Simulation summary

At the ωB97X-D3(BJ) level, the reactant complex of the gas-phase protolysis Ti(CH3O)F3 + CH3OH → Ti(CH3O)2F2 + HF (singlet) shows a distance between the Ti and F atoms whose bond is broken in the reaction of 1.80 angstrom, a Mayer bond order for the titanium–fluorine bond that undergoes cleavage in the reaction of 0.85, a distance between the H and O atoms whose bond is broken in the reaction of 0.97 angstrom, a Mayer bond order for the hydrogen–oxygen bond that undergoes cleavage in the reaction of 0.95, a d(Ti–O) for the bond formed by the reaction of 2.27 angstrom and a MBO(Ti–O) for the bond formed during the reaction of 0.28.